Calculated properties

| Compound | Space group | System | Functional | Remark | Result |
|---|---|---|---|---|---|
| polar orthorhombic (Pca21) Hf0.5Zr0.5O2 with Gd on 12.5% of the cation sites, Ce on 6.25% of the cation sites and compensating vacancies on 3.12% of the O sites | - | stress-free, one quasi-random Hf13Zr13Gd4Ce2O62 cell, single domain, axis 1 the long one and 3 along the polarization as counted from fluorite | r2SCAN+rVV10 | the polar phase is strongly distorted; a more distorted form of the stress-free polar phase is lower; functionals disagree widely | clamped-ion e33 0.40 C/m2; ion-relaxation contribution to e33 -1.60 C/m2 |
| bare W(110) | - | reaction HfI4 → HfI3* + I* at a full inhibitor layer of 3-hexyne (bound by hexyne → C6H9* + ½ H2; 3.4 per nm²), less one molecule per cell,, 1.48 nm² cell | r2SCAN+rVV10 | not checked against measurements; an unconfirmed saddle | ΔE‡ relative to the separated reactants -2.41 eV; transition-state energy difference between the inhibited and uninhibited surfaces (inhibited − uninhibited, each at its best site) 2.78 eV |
| pristine anatase TiO2(101) | - | ordered monolayer of the thiol C11H24S (R-SH → RS* + H*, R = undecyl, H* on a surface anion) | rev-vdW-DF2 | this kind of calculation missed its lab check; at one density or more, protons moved, so the layer isn't quite the equation's product | molecular areal density of lowest energy per molecule (candidates 2.58, 3.45 and 5.17) 2.58 molecules/nm² |
| the reaction Ir(cyclo[CCH2CH2CHCHCH2CH2CH])(Cp)* → Ir(Cp)* + cyclo[CCH2CH2CHCHCH2CH2CH]* on Ir(111) | - | - | harmonic transition-state theory on rev-vdW-DF2 | this method missed its lab check on barriers; no saddle was found on the path | base-10 logarithm of the forward reaction rate constant in s⁻¹ at 200 °C 0.0; base-10 logarithm of the forward reaction rate constant in s⁻¹ at 300 °C 2.6; base-10 logarithm of the forward reaction rate constant in s⁻¹ at 400 °C 4.4; common logarithm of the rate constant of the back reaction in s⁻¹ per site, at 300 °C and unit coverages 1.9 |
| electron-attachment-induced fragmentation of vapor-phase CClI3 into CClI2⁻ and neutral I | - | - | r2SCAN-D4//ωB97X-D3(BJ) | not checked against measurements | thermodynamic threshold energy at 0 K -0.92 eV |
| the aqueous cleavage of the Si-N bond of Si(NHSiH3)2(OH)-NHSiH3 (a cluster model of silicon nitride) by HF with H3PO4 | - | 3 further explicit waters, etchant at 1 mol/L, its parts already together, associative path | PBE0-D3(BJ)/SMD//B3LYP-D4 | this method missed its lab check | G(INT3, adduct) − G(separated reactants) at 25 °C -27.6 kJ/mol; free energy ΔG of the fourth reaction intermediate referenced to infinitely separated reactants (adduct, 25 °C) -12.4 kJ/mol; G_rel of the 4th TS (Si–O bond-breaking step, 25 °C, separated reactants as reference) 34.2 kJ/mol; G_rel of the 5th intermediate (adduct, T = 25 °C, referenced to separated reactants) -7.0 kJ/mol; G(Int6, adduct) − G(separated reactants) at 25 °C -5.9 kJ/mol; Gibbs energy change from the separated reactants to the fifth transition state (Si–N bond rupture) at 25 °C 6.4 kJ/mol |
| the first transition state in the aqueous cleavage of the Si-N bond of Si(NHSiH3)2F-NHSiH3 (a cluster model of silicon nitride) by water (helped by HF) | - | 3 further explicit waters, etchant at 1 mol/L, associative path; at this point: Si-O forms | B3LYP-D4/C-PCM | - | Si–N(leaving group) distance 1.709 Å; absolute value of the imaginary frequency 59 cm^-1; interatomic distance r(Si-O) for the developing bond 2.668 Å; angle between the forming bond and the leaving-group bond 82 degrees |
| NbSi2 | P6222 | free-standing 0.44 nm thick (0001) film, 2 atomic layers, 300 K, current along [11-20] | PBEsol + non-self-consistent spin-orbit coupling on rescaled r2SCAN geometries | not checked against measurements | ballistic-limit G/W 3.64 G₀/nm; ballistic conductance per unit area 0.644 ×10¹⁵ S/m²; bulk-normalized ballistic conductance per area 1.79; σ/σ_bulk (same constant τ) 2.29 |
| Si(100)-(2×1), with one H on each dimer atom | - | reaction Si-H* + Hf(NEtMe)4 → Si-NEtMe* + HfH(NEtMe)3 (ligand's swap with surface hydrogen), 1.18 nm² cell | RPBE//r2SCAN+rVV10 | not checked against measurements; crowded by its periodic images | activation barrier relative to the adsorbed state 1.49 eV; ΔETS with reactants at infinite separation as reference 2.15 eV; reverse barrier height with respect to the products in their adsorbed state 0.17 eV |
| rutile TiO2 supercell (8 formula units) containing 1 oxygen vacancy and 2 Sc substituting for Ti | - | lowest-energy configuration found, (101) film epitaxially strained to IrO2, space group P1, ideal rutile axes, single domain at 0 K and constant strain | DFT (LDA) | the same calculation in r2SCAN+rVV10 missed its lab check; undoped rutile TiO2 comes out much too soft | orientationally averaged static dielectric constant 37.1; out-of-plane static dielectric constant 41.5; static κ along the a axis 37.4; static εr along b 34.6; static εr along c 39.3 |
| amorphous indium gallium zinc oxide with an atomic ratio of In:Ga:Zn = 3:1:2 | - | O atom (bonded to 4 In; 3.34 Å from the defect) at an O vacancy holding one H (charge -1; as H on metal; the missing O was bonded to 3 In and 1 Zn; nearest metals Zn at 1.7 Å, In at 2.1 Å, In at 2.4 Å, In at 2.5 Å and In at 3.5 Å) | LAK on r2SCAN geometries | such values missed their lab check; a learned potential made the glass; it may ionize in a larger cell; metals trap two of the electrons, and in HSE06 such forms are almost never as stable as charge +1 | nuclear quadrupole coupling constant C_Q of ¹⁷O -1.58 MHz |
| TiO2:Be,F (rutile, 1 Be_Ti + 2 F_O in 16 f.u.) | - | energetically most favorable arrangement found, no external stress, P1 space group, axes of the rutile parent cell with a ≤ b, single-domain fixed-cell response at 0 K | r2SCAN+rVV10 with PBEsol's Born charges and ε∞ | this method missed its lab check; the rutile cell is partly reconstructed; the rutile cell can't hold a distortion that may lower it; undoped rutile TiO2 comes out much too soft | orientationally averaged static dielectric constant 124; static κ along the a axis 100; static εr along b 123; static εr along c 148 |
| hexagonal GaN | - | Co substitutional on Ga, charge -1, spin 3/2, about C3v symmetry, nucleus: N with 3 Ga at 1.91 Å and 1 Co at 2.03 Å, 2.03 Å from the atom with the most spin, mean of 4 alike | DD-PBE0 on HSE06 geometries | - | ¹⁴N Fermi contact hyperfine constant 4.75 MHz; axial part b of the ¹⁴N hyperfine interaction (A∥ = a_iso + 2b) 0.91 MHz; ¹⁴N nuclear quadrupole coupling constant -1.10 MHz; ∫(ρ↑ − ρ↓) dV over the atom's Voronoi cell 0.068 electrons |
| O vacancy capturing one H in amorphous Ga-Zn-O (Ga:Zn = 1:1) | - | site average, EF at the conduction-band edge, referenced to ½O2 and ½H2 | HISS | a learned potential made the glass; not checked against measurements; some of its traps are shallow in r2SCAN, and may ionise in a larger cell | formation energy in charge state -1 4.26 eV |
| a-InGaZnO4 (cooling rate 270 K/ps) | - | O atom (bonded to 1 In, 2 Ga and 1 Zn; 2.53 Å from the defect) at an O vacancy holding one H (charge +1; as H on metal; the missing O was bonded to 1 In and 2 Zn; nearest metals Zn at 1.8 Å, In at 2.2 Å, Zn at 2.3 Å, In at 2.8 Å and Ga at 3.1 Å) | DFT (r2SCAN) | not checked against measurements; a learned potential made the glass; includes a lasting rearrangement of the glass; without the cell's charged background, about 0.2 eV higher per unit of positive charge; with the core hole its sign may differ | initial-state O 1s core-level binding energy shift relative to the O average in the defect-free film 0.12 eV; ΔEB(O 1s, initial state) with respect to the same site in the defect-free cell -0.21 eV |
| Mo | Im-3m, cubic | self-supporting film (orientation (100), thickness 1.1 nm), 7 atomic planes, ordered array of 10.1 F adatoms per nm² on the upper surface | RPBE on rescaled r2SCAN geometries | - | maximum atomic magnetic moment 0.00 μB |
| (111)-oriented bixbyite In2O3 with a clean surface | - | ligand transfer O* + TiF4 → O-TiF3* + F*, which hands F to a top In atom (originally bonded to 5 O), periodic surface cell, 1.78 nm² in area | r2SCAN+rVV10 | not checked against measurements; a higher saddle may lie on the way; the ligand ends on another atom | activation barrier relative to the adsorbed state 0.50 eV; saddle-point energy relative to the separated reactants -1.45 eV; Ea,rev 0.11 eV |
| unsupported w-ZnO(11-20) film (P6_3mc, 10 cation layers) | - | HF adsorbed on both faces, 3 per 29 Å² on each | PBEsol on r2SCAN+rVV10 geometries | not checked against measurements; sensitive to the arrangement of H | magnitude of the vacuum potential step across the slab 0.00 eV |
| reaction Co(CH3NC(CH3)NCH2)* → Co* + CH3NC(CH3)NCH2* on Co/Si-terminated CoSi(100) precovered with 6.8 SiCl per nm² | - | slab area 1.17 × 10⁻¹⁴ cm² per cell | r2SCAN+rVV10//rev-vdW-DF2 | this method puts whole depositions too far uphill; the energy of spin polarization is rev-vdW-DF2's; the layer rearranges into a higher form than its reference, and a lower one may exist; an adsorbed state may be short-lived; the layer has a lower arrangement that the search missed; the slab's lower magnetic state isn't used | reaction energy at infinite separation of the adsorbed species -0.48 eV |
| polar o-phase (Pca21) HfO2 (001) film with 8 layers of metal ions and vacuum on both sides | - | polar axis: c, substitution: O → 2 F, substitutions per face per cell: 2, cell area: 26 Å², face labels: by as-cut polarization | LDA on r2SCAN+rVV10 geometries | not checked against measurements; the film left that phase as it relaxed, and what it became depends on the search | area-normalized excess energy ΔE/2A (average of both faces, relative to the crystal and free HF and H2O at 0 K) -1.628 J m⁻²; relative energy ΔE with the bulk m-phase (P21/c) and isolated HF and H2O at 0 K as reference states -284.2 meV per cation; vacuum-level shift on going from the negatively to the positively polarised face 0.00 eV |
| gas-phase reaction Al(CH3CH2CH2CH2)(CH3)2 → Al(C2H4)(CH3)2 + C2H5 | - | - | r2SCAN+rVV10//PBE0-D3(BJ) | not checked against measurements | reaction enthalpy at 298 K 276.4 kJ/mol |
| Co(0001), with a full layer of H in fcc hollows | - | reaction aniline → C6H6N* + H* (by C-H scission), 0.84 nm² cell | r2SCAN+rVV10 | this method missed its lab check on barriers | activation energy from the adsorbed state 2.28 eV; ΔE‡ relative to the separated reactants 1.57 eV |
| gaseous Mo4F20 in the saturated vapor over solid Mo4F20 | - | molecular crystal, space group C2/m, 1 formula unit per primitive cell | PBE0-D4//rev-vdW-DF2 | the same calculation in rev-vdW-DF2 missed its lab check on differences between like compounds; melting and decomposition are ignored; the crystal's vibrations may need more k-points; a very soft mode may overstate the entropy and pressure | mole fraction in the saturated vapor at a total pressure of 1 Torr 1 |
| O-deficient site (V_O) with added N close to the a-Al2O3/a-InGaZn4O7 interface | - | d_int = 1.9 Å (in a-Al2O3, from interface #1) | HISS | one site in one model; a metastable level in HSE06; includes a wider rearrangement of the stack; the same calculation in HSE06 missed its lab check | ε(+4/+3) − E_VBM, a-InGaZn4O7 2.43 eV |